Computed values

## bare Pt(111), surface Pt atom (bonded to 9 Pt, and to F of the adsorbate; 0.1 Å above the adsorbate-free surface's top heavy atom) beside the adsorbed product of the step WF6 → WF5* + F*, coverage 0.94 per nm²
r²SCAN+rVV10 results
remark: the program warned about the relaxation's electronic state; the product may have lower forms
shortest bond length Pt-Pt: 2.80 Å
longest bond length Pt-Pt: 2.82 Å
bond length Pt-F (to the adsorbate): 1.94 Å